Formula & Symmetry & Case & Theory & Remark & Result \\
\hline
karrooite (MgTi2O5) & No. 63 & (100) surface plane & r2SCAN & - & E_vac − E_VBM 7.13 eV \\
Pr4BiPdSe3 & No. 38 & - & r²SCAN+rVV10, for the best-conducting or the mean polarisation & above a zero of ε1 at 1.54 eV that is too damped to count & lowest plasmon energy for the electric field along the most conductive direction or averaged over directions 13.97 eV \\